Calculations on the etch step (*Si)2(*SiCl)Si• + CF4(g) → (*Si)2(*SiCl)SiF + CF3(g) (the dangling bond taking F from CF4) on Si(100)-(2×1):Cl with one Cl per dimer atom (in-plane cell area of 1.18 nm²) with HSE06-D3(BJ)//r2SCAN+rVV10 with a ωB97M-V cluster correction (remark: not checked against measurements) yield an energy of adsorption before reaction (negative = favourable) of -0.12 eV, an overall reaction energy (isolated reactants to isolated products) of -0.14 eV, a ΔE (separated reactants → adsorbed products) of -0.27 eV and an energy required to desorb the volatile reaction product of 0.13 eV. With RPBE//r2SCAN+rVV10, we obtain for the reaction O-SiH(NMe2)2* + OH → O-Si(NMe2)2(OH)* + H (ligand's substitution by a radical; following O-H* + SiH(NMe2)3 → O-SiH(NMe2)2* + HNMe2; the grafted Si is bonded to one O of the surface) on hydroxylated α-cristobalite SiO2(101) with 4.9 single silanols per nm² (surface supercell of 1.63 nm²) (remark: not checked against measurements; the surface has already gained unpaired spins) a ΔE_ads before reaction (negative if bound) of -1.22 eV.